DFT results

Within HSE, the (010) face of ZnSiO<sub>3</sub> in Pnc2 (slab thickness = 7.2 Å) is found to have a γ<sub>surf</sub> of 0.51 J/m2.
Within r2SCAN+D3(BJ)-ATM, the (001) face of InBaSb in Pnma (slab thickness = 9.9 Å) is found to have a γ<sub>surf</sub> of 0.57 J/m2.
The (100) surface of Ga2BN3 in Imm2 (8.8 Å film) was studied in GGA-PBEsol, where its γ<sub>surf</sub> equals 1.55 J/m2.
Within optB88-vdW, the (111) surface of Y6In2C in Fm-3m (11.2 Å film) (remark: doubtful: it includes the strain energy of another functional's geometry) is found to have a γ<sub>surf</sub> of 1.09 J/m2.
The (110) surface of GaAlSb2 in I-42d (8.7 Å film) was studied in GGA-PBEsol, where its γ<sub>surf</sub> equals 0.59 J/m2.
Within DFT-LDA, the (001) face of Rb<sub>2</sub>Te<sub>5</sub> in C2/m (slab thickness = 15.3 Å) (remark: doubtful: it includes the strain energy of another functional's geometry) is found to have a γ<sub>surf</sub> of 0.26 J/m2.
The (010) face of NaPSe<sub>3</sub> in C2/m (slab thickness = 11.5 Å) was studied in GGA-PBEsol, where its γ<sub>surf</sub> equals 0.20 J/m2.
Within SevenNet-l3i5 (machine-learned potential), the (100) surface of Ag2SiSe3 in Cmc21 (18.0 Å film) is found to have a γ<sub>surf</sub> of 0.06 J/m2.
The (10-10) face of Tl<sub>2</sub>PdF<sub>6</sub> in P-3m1 (slab thickness = 10.2 Å) was studied in SevenNet-l3i5 (machine-learned potential), where its γ<sub>surf</sub> equals 0.13 J/m2.
The (100) face of RuHf<sub>2</sub>Ge<sub>2</sub> in P4/mbm (slab thickness = 12.8 Å) was studied in r²SCAN, where its γ<sub>surf</sub> equals 2.05 J/m2.
Within r²SCAN, the (11-20) face of AlGaP<sub>2</sub> in R-3m (slab thickness = 3.8 Å) is found to have a γ<sub>surf</sub> of 0.85 J/m2.
Within PET-OMat-S (machine-learned potential), the (001) surface of Ag8In in I4/mmm (4.1 Å film) is found to have a γ<sub>surf</sub> of 0.79 J/m2.
Within HSE03, the (110) face of ZnNbSc<sub>2</sub> in P4/mmm (slab thickness = 8.7 Å) (remark: doubtful: it includes the strain energy of another functional's geometry) is found to have a γ<sub>surf</sub> of 1.30 J/m2.
The (100) face of VGeSb in P4/nmm (slab thickness = 7.2 Å) was studied in PET-OMat-S (machine-learned potential), where its γ<sub>surf</sub> equals 1.17 J/m2.
The (10-10) surface of Mn5Ir in P-62m (15.1 Å film) was studied in DFT-LDA (remark: doubtful: it includes the strain energy of another functional's geometry), where its γ<sub>surf</sub> equals 4.01 J/m2.
The (11-20) face of InCdPS in R3m (slab thickness = 6.2 Å) was studied in AM05, where its γ<sub>surf</sub> equals 0.54 J/m2.
Within r²SCAN, the (110) face of Co<sub>2</sub>VNb in P4/mmm (slab thickness = 3.9 Å) (remark: doubtful: it includes the strain energy of another functional's geometry) is found to have a γ<sub>surf</sub> of 2.50 J/m2.
Within PET-MAD-S 1.6 (machine-learned potential), the (11-20) face of Al<sub>3</sub>Cu<sub>2</sub>Ag<sub>3</sub> in P3m1 (slab thickness = 5.7 Å) is found to have a γ<sub>surf</sub> of 1.09 J/m2.
Within r²SCAN, the (100) face of ZnMg<sub>2</sub>O<sub>3</sub> in Cmc2<sub>1</sub> (slab thickness = 14.7 Å) is found to have a γ<sub>surf</sub> of 1.56 J/m2.
Within r²SCAN, the (001) face of CrV in Imma (slab thickness = 8.3 Å) is found to have a γ<sub>surf</sub> of 3.08 J/m2.
Within r²SCAN, the (11-20) face of Ga<sub>2</sub>Cu<sub>2</sub>ScMg in P-3m1 (slab thickness = 4.2 Å) is found to have a γ<sub>surf</sub> of 1.36 J/m2.
The (100) face of beta-HfSrS<sub>3</sub> (slab thickness = 14.1 Å) was studied in r²SCAN, where its γ<sub>surf</sub> equals 0.65 J/m2.
The (11-20) face of PtKF<sub>6</sub> in R-3m (slab thickness = 3.8 Å) was studied in SOGGA (remark: doubtful: it includes the strain energy of another functional's geometry), where its γ<sub>surf</sub> equals 0.08 J/m2.
Within MACE-MPA-0 (machine-learned potential), the (101) face of Ru<sub>5</sub>Zr<sub>4</sub>Y in P4/mmm (slab thickness = 9.6 Å) is found to have a γ<sub>surf</sub> of 2.27 J/m2.